Computed values

formula, space group, case, theory, remark, result, expt.
4H-carborundum, -, "neutral Si_i center, 32-site supercell, μ_C at the C-rich limit", optB86b-vdW, doubtful: it includes the strain energy of another functional's geometry, defect formation energy 10.1 eV, -
orthorhombic InSc2N3, Amm2, "Zn_In center (site 1 of 2), site fraction 1/4", WC, doubtful, M_tot per cell 0.499 μ_B; maximum local spin moment 0.113 μ_B, -
HT-lithium cobaltate, -, "ε_biaxial = +2%, strain plane (0001)", PBE0, -, computed largest gap near EF 4.819 eV; computed E_LUMO − E_HOMO 4.819 eV, -
Bi2SeS2, Pnma, -, r²SCAN, -, mean electronic dielectric constant ε∞ 11.76; polarization-averaged long-wavelength refractive index 3.429, -
MoPt2-type VPt2, -, -, WC, -, computed Eg 0.0 eV, -
rhombohedral ordered CdS0.25Se0.25Te0.5, R3m, "neutral S_Se center, 32-atom supercell", r²SCAN, -, average outward relaxation of the first-neighbor shell around the defect -0.079 Å; largest host-atom relaxation distance 0.103 Å, -
RbCdF3, Pm-3m, -, SevenNet-0 (machine-learned potential), -, bulk modulus K 54 GPa, "bulk modulus 61.4 GPa (cubic perovskite, 298 K, adiabatic, from single-crystal elastic constants, ultrasonic pulse)"
orthorhombic Hf2NbCN2, Pmm2, "O_N center (site 3 of 4), 25% O doping", r²SCAN, "doubtful: the average over energy may be far from the value at the Fermi level itself, and can even change the other way", DOS within ~0.4 eV of EF 0.305 states/eV per atom, -
monoclinic Mg4CdZnO6, P2/m, "neutral V_Mg center (site 2 of 2), 24-atom supercell, elemental reference states", r²SCAN, -, defect formation energy 8.1 eV, -
monoclinic Ni3PtSi4, Pm, "Co_Ni center (site 2 of 3), site fraction 1/12", SevenNet-l3i5 (machine-learned potential), -, ΔE_sub -0.1 eV, -
cubic Ru (ruthenium metal), Fm-3m, "(111) surface plane, 6.5 Å slab", r²SCAN, -, surface formation energy 2.4 J m-2, -
trigonal Sc3AlIn2N6, P31m, "neutral V_Sc center, 36-atom supercell, elemental reference states", r2SCAN+D3(BJ), doubtful: it includes the strain energy of another functional's geometry, defect formation energy 10.6 eV, -
Si2CGe, P3m1, "(11-20) surface, 10.4 Å film", PW91, doubtful: it includes the strain energy of another functional's geometry, surface formation energy 0.1 J m-2, -
orthorhombic TaWMo2Si8, Pmmm, "neutral V_Si center (next to 4 Mo, 5 Si and 1 Ta), 24-atom supercell", r²SCAN, -, average outward relaxation of the first-neighbor shell around the defect 0.010 Å; largest host-atom relaxation distance 0.119 Å, -
wurtzite AlAs, P63mc, -, PET-OMat-S (machine-learned potential), -, Voigt–Reuss–Hill shear modulus 40.38 GPa; isotropic Young's modulus in the Voigt–Reuss–Hill (VRH) scheme 100.9 GPa; C11 126.2 GPa; C12 45.26 GPa; C13 30.14 GPa; C33 139.3 GPa, "AlAs (F-43m): shear modulus 42.4 GPa, Young's modulus 116 GPa"
ordered BiBr0.5I2.5, -, nanosheet, PBE+D3(BJ), doubtful, ionization energy 6.6 eV, -
In2GaP2As, Imm2, "(100) surface, 6.2 Å film", LDA, -, ionization energy 5.3 eV, -
trigonal ordered Sc0.5Ga0.5N, P3m1, -, r2SCAN+D3(BJ), -, computed Eg 2.7 eV, -
monoclinic ordered Si0.5Ge2.5N4, Pm, "neutral V_Ge center (site 2 of 5), 28-atom supercell", GGA-PBEsol, "doubtful: the moment doesn't fit the electron count, so bands are partly filled on this k-mesh", M_tot per cell 3.671 μ_B; maximum local spin moment 0.697 μ_B, -
TiN, P63/mmc, -, GGA-PBE, -, DOS within ~0.4 eV of EF 0.388 states/eV per atom, -
trigonal ordered In0.75Ga0.25N, P3m1, "Mg_Ga center, site fraction 1/4", revPBE+D3(BJ), doubtful: it includes the strain energy of another functional's geometry, ΔE_sub 0.4 eV, -
(100) tetragonal CoPdGe surface, P4/nmm, 5.4 Å slab, GGA-PBEsol, -, net spin moment 0.3 μ_B/atom, -
Ti8C5, R-3m, "neutral Ti vacancy (4-fold site), 26-atom cell", GGA-PBE, -, DOS within ~0.4 eV of EF 0.609 states/eV per atom, -
TiZr5N6, P-6m2, "Nb substituting for Zr (site 2 of 3), 5% Nb", GGA-PBEsol, -, DOS within ~0.4 eV of EF 0.292 states/eV per atom, -